- InAl<sub>3</sub>P<sub>4</sub> (space group P-43m), potassium at an interstitial site, chemically ordered alloy: HSE K–Al nearest-neighbour bond length for charge +1 2.68 Å